Task: estimate the r²SCAN+rVV10 result for the reaction BuSH → SBu* + H* (by S-H scission; BuSH = butanethiol) on amorphous TiO2 with 4.1 OH per nm² (1.46 nm² cell) (remark: one patch of a glass that a learned potential made; the product is barely a minimum).
Answer: interatomic distance across the newly formed H–O bond in the relaxed product 1.07 Å and interatomic distance across the newly formed S–Ti bond in the relaxed product 2.45 Å